Calculated properties

1. CaZrSiF<sub>2</sub> (0001) surface (P3m1, trigonal): r2SCAN (remark: may be polar) surface energy 0.58 J/m^2
2. AlO(OH) (R3m): PBEsol, for one domain at 0 K abs(d<sub>33</sub>) 18.8 pC/N
3. TiNb<sub>5</sub> (10-12) surface (P-3m1, trigonal): r2SCAN+rVV10 surface energy 2.42 J/m^2
4. Cu<sub>3</sub>HgZn<sub>2</sub>GaSiTe<sub>8</sub> (P222, orthorhombic), temperature: 600, bands: hse06, doping: 19: r2SCAN's bands fitted to HSE06's (with spin-orbit coupling) signed HSE06+SOC energy gap of the underlying bands (negative = overlap) 0.76 eV
5. ordered Sn<sub>0.5</sub>Ge<sub>0.5</sub>S (Pmc2<sub>1</sub>, orthorhombic): HSE06 calculated smallest valence-to-conduction band separation at the same k-point 1.74 eV
6. cubic SrGeO<sub>3</sub>: HSE06 HSE06 Fermi surface complexity factor for electrons 1, m<sub>e</sub>* (HSE06, lightest direction) 0.21 mₑ, largest principal electron effective mass (HSE06) 0.21 mₑ, assured electron complexity factor (HSE06) 1, assured m*<sub>DOS</sub>,e (HSE06) 0.20 mₑ
7. NaGaGeSi2As2 (R3m): r2SCAN+rVV10 calculated band gap 0.15 eV
8. Li<sub>2</sub>BaW<sub>2</sub>O<sub>8</sub> (C2/c, monoclinic): r2SCAN G 15 GPa, Young's modulus 40 GPa
9. Pb2GaSbSe5 (Pnma): r2SCAN net magnetic moment μ 0.00 μB/atom
10. Ag2ScInTe4 (I-42m), temperature: 300, bands: hse06, carriers: holes, doping: 19: strained cells' levels (r2SCAN, without spin-orbit coupling) hole deformation potential 1.3 eV
11. B<sub>3</sub>AsSe<sub>2</sub> (R3m, rhombohedral): r2SCAN+rVV10 V/N 15.4 A^3/atom
12. Ba(IO<sub>3</sub>)<sub>2</sub> (Fdd2, orthorhombic): DD-r2SCANH with spin-orbit coupling calculated band gap 6.82 eV
13. CaYCrTcO<sub>6</sub> (P2<sub>1</sub>, monoclinic): r2SCAN+U with independent particles and r2SCAN+U's gap, at 589 nm Δn at 589 nm (for hν < direct E<sub>g</sub>) 0.074, real part of the refractive index at 589 nm (provided the direct gap exceeds the photon energy) 2.62
14. ordered CdSn<sub>0.5</sub>Ge<sub>0.5</sub>P<sub>2</sub> (I-4, tetragonal): AMSET without the carriers' screening of phonons (r2SCAN's bands fitted to HSE06's, with spin-orbit coupling) n-type Seebeck coefficient S (10¹⁹ cm⁻³, 600 K, AMSET) -128 μV/K, electron POP scattering rate at 600 K (undoped crystal) 17.9 per ps
15. La<sub>2</sub>MgO<sub>4</sub> (Cmce, orthorhombic): PBE0 net magnetic moment μ 0.00 μB/atom
16. HfGeSi (Cmcm, orthorhombic): r2SCAN resistivity ρ at 300 K 19.9 μΩ-cm